Computed values

[RPBE//rev-vdW-DF2] MoO2Br2 adsorbed on Mo(321) precovered with 10.8 H per nm², 1.11 nm² cell (remark: the same calculation in rev-vdW-DF2 missed its lab check on clean surfaces; it may split as it lands; a ligand has nearly left the adsorbed molecule; an adsorbed state may be short-lived): adsorption energy relative to that on the clean surface (positive = destabilized) = 1.76 eV